First-principles data

[r²SCAN ΔSCF on r²SCAN+rVV10 geometries] bare monoclinic HfO2(-111), Hf atom (in Cl2Hf; bonded to 2 Cl, and to 3 O of the surface) of the adsorbed product of the step HfCl3* → HfCl2* + Cl* (earlier: HfCl4 dissociates at its bond to Cl), coverage 0.76 per nm² (remark: its lab check passed, but had no case like this; its calibration, in a metal, may not carry over; the product may have lower forms; less sure for a transition metal in a compound): core-level Hf 4f7/2 binding energy (from the vacuum level of the adsorbate-free surface, calibrated to one measured line) = 21.69 eV